Simulation summary

Formula	Symmetry	System	Method	Remark	Energy relative to the Cmmm order [meV/atom]
monoclinic ReMoO6	P2/m, monoclinic	-	DFT (r2SCAN)	doubtful	1.339
SnSi3O8	Cmmm	Cmm2 order	SevenNet-0 (machine-learned potential)	-	-0.001